harmonic transition-state theory on rev-vdW-DF2 run on SiH2I2* → SiH2I* + I* on C54-TiSi2(111), Si-terminated, 5.9 I nm⁻² precoverage, supercell area of 1.36 nm² (remark: this method missed its lab check on clean surfaces' barriers; the surface itself rearranges; the layer has a lower arrangement that the search missed) finished: log10 of the reverse rate constant in s⁻¹ at 300 °C, per site at unit coverages = 0.7